Simulation summary

3C-silicon carbide (space group F4̄3m), Au_Si, 3C polytype, charge +1, spin 1, about C1 symmetry, nucleus: C with 4 Si at 1.88 to 1.89 Å, 6.38 Å from the atom with the most spin
functional: HSE06
remark: the ground state is unsure
principal ¹³C hyperfine value (smallest in size): 4.63 MHz
principal ¹³C hyperfine value (middle in size): 4.66 MHz
principal ¹³C hyperfine value (largest in size): 9.87 MHz
core-polarization part of the isotropic ¹³C hyperfine coupling: -1.75 MHz

diamond (carbon), N_C-As_C complex, charge +1, spin 1/2, about Cs symmetry, nucleus: C with 4 C at 1.53 to 1.55 Å, 2.34 Å from the atom with the most spin
functional: HSE06
principal ¹³C hyperfine value (smallest in size): 21.8 MHz
principal ¹³C hyperfine value (middle in size): 22.4 MHz
principal ¹³C hyperfine value (largest in size): 29.3 MHz
core-polarization part of the isotropic ¹³C hyperfine coupling: -1.69 MHz